DFT results

BaAg2Sn2 (I4/mmm) was studied in r2SCAN, where its density ρ equals 7.25 g/cm³, its decomposition energy ΔEd (compound minus competing phases) equals -13 meV atom⁻¹, its cohesive energy Ec equals 3.29 eV atom⁻¹ and its D(EF) equals 0.35 per eV per atom. Experimentally, BaAg2Sn2 (I4/mmm) has a density of 7.47 g/cm³ (ThCr2Si2 type, X-ray density, X-ray diffraction). hafnium lead carbide MAX phase was studied in r2SCAN, where its density ρ equals 13.32 g/cm³, its cohesive energy Ec equals 6.51 eV atom⁻¹ and its D(EF) equals 0.36 per eV per atom.